formula  system  theory  summed spin population Σρ(Mg) [electrons]  summed spin population Σρ(O) [electrons]  summed spin population Σρ(Os) [electrons]
MgO  Os_Mg defect, q = +3, S = 3/2, near-Oh symmetry  DD-PBE0 on HSE06 geometries  0.02  0.85  2.13